Simulation summary

Crystal  Case  Theory  Remark  Result
ALD surface step H2O* + F* → HF* + OH* on Ir(211) with 12.8 nm⁻² of preadsorbed F  simulation cell of 1.09 nm² in the surface plane  harmonic transition-state theory on optB88-vdW//rev-vdW-DF2  the same calculation in rev-vdW-DF2 missed its lab check on clean surfaces' barriers; the layer rearranges into a higher form than its reference, and a lower one may exist  log10 of the forward rate constant in s⁻¹ (200 °C, per site at unit coverages) 7.0; log10 of the forward rate constant in s⁻¹ (300 °C, per site at unit coverages) 8.1; log10 of the forward rate constant in s⁻¹ (400 °C, per site at unit coverages) 8.8
*CH2CCHC → *CHCCHC + *H over Rh(100)  -  harmonic transition-state theory on rev-vdW-DF2  this method missed its lab check on barriers  log10 of the forward rate constant in s⁻¹ (200 °C) 11.2; log10 of the forward rate constant in s⁻¹ (300 °C) 11.5; log10 of the forward rate constant in s⁻¹ (400 °C) 11.8; log10 of the backward rate constant in s⁻¹ (300 °C, per site at unit coverages) 7.0
reaction Ru(Me-amd)2(CO)2* + O* → Ru(CH3NC(CH3)NCH2)(Me-amd)(CO)2* + OH* on Ru(0001) precovered with 5.0 O per nm²  1.59 nm² cell, Me-amd: N,N'-dimethylacetamidinate  harmonic transition-state theory on rev-vdW-DF2  this method missed its lab check on clean surfaces' barriers; may be too fast, as any rise to the separated fragments isn't counted  log10 of the forward rate constant in s⁻¹ (200 °C, per site at unit coverages) -1.3; log10 of the forward rate constant in s⁻¹ (300 °C, per site at unit coverages) 1.1; log10 of the forward rate constant in s⁻¹ (400 °C, per site at unit coverages) 2.8
reaction MoH2(EtCp)2* + O* → MoH2(cyclo[C(CHCH3)CHCHCHCH])(EtCp)* + OH* on Mo(110) precovered with 9.1 O per nm²  simulation cell of 1.75 nm² in the surface plane  harmonic transition-state theory on rev-vdW-DF2  this method missed its lab check on clean surfaces' barriers; an adsorbate's ring lies on the surface, and has nearly left its metal; a lower minimum lies just before the saddle; may be too fast, as any rise to the separated fragments isn't counted  log10 of the forward rate constant in s⁻¹ (200 °C, per site at unit coverages) -1.3; log10 of the forward rate constant in s⁻¹ (300 °C, per site at unit coverages) 0.9; log10 of the forward rate constant in s⁻¹ (400 °C, per site at unit coverages) 2.4